formula & space group & case & theory & remark & formation energy [eV/atom] \\
\hline
CaLaIrZn & Amm2 & - & PET-OMat-S (machine-learned potential) & - & -0.51 \\
ordered TiCo$_2$In$_{0.5}$Al$_{0.5}$ & P4/mmm & - & OFR2 & doubtful: it includes the strain energy of another functional's geometry & -0.38 \\
La$_4$PTe$_3$ & Cmmm & - & PBEsol & - & -1.63 \\
TiNb$_4$ & I4/m & - & MACE-MPA-0 (machine-learned potential) & - & 0.01 \\
YFe$_2$Al$_2$ & I4/mmm & ferromagnetic configuration & r2SCAN & doubtful & -0.11 \\
MnNi$_6$Ga & P$\bar{6}$m2 & - & PBEsol & - & -0.17 \\
TlSbF$_6$ & R$\bar{3}$m & initialized in the R$\bar{3}$m phase & PBEsol & - & -2.26 \\
Mg$_6$O$_5$Se & C2/m & - & MACE-MPA-0 (machine-learned potential) & - & -2.34 \\
Cs2KCoC6N6 & Fm-3m & - & HSE06 & - & -0.19 \\
V$_3$Fe & Pm$\bar{3}$n & - & SCAN & doubtful: it includes the strain energy of another functional's geometry & -0.14 \\
KAlTe$_2$ & Cccm & - & PBEsol & - & -0.70 \\
MoPdS$_4$ & P2$_1$/c & - & r2SCAN & - & -0.43 \\
Ag$_3$VTe$_4$ & P$\bar{4}$3m & - & r²SCAN+SOC & - & -0.20 \\
ordered ZnSe$_{0.1}$S$_{0.1}$Te$_{0.8}$ & C222 & - & PET-OMat-S (machine-learned potential) & - & -0.51 \\
KAt & Fm-3m & - & MS-B86bl & - & -1.58 \\
Cu$_2$AlBS$_4$ & Aem2 & - & r2SCAN & - & -0.67 \\
Sc2S2Te & Immm & - & AM05 & - & -1.63 \\
MoCu$_3$S$_4$ & P$\bar{4}$3m & - & LDA & doubtful: it includes the strain energy of another functional's geometry & -0.42 \\
Sr$_2$CaNBi & P4/mmm & - & HSE06 & doubtful: it includes the strain energy of another functional's geometry & -0.98 \\
C$_4$H$_6$Se$_4$ & P2$_1$/c & - & SevenNet-0 (machine-learned potential) & doubtful: it includes the strain energy of another functional's geometry & 0.06 \\
Al7P4As3 & R3m & - & MACE-MPA-0 (machine-learned potential) & - & -0.56 \\
CoRuZrSi$_2$ & F222 & - & r2SCAN & - & -0.78 \\
K2PbSnGeSe4 & Cm & - & LDA & doubtful: it includes the strain energy of another functional's geometry & -0.72 \\
Cr$_2$MoS$_2$Se$_4$ & P3m1 & - & r2SCAN & doubtful: it includes the strain energy of another functional's geometry & -0.60 \\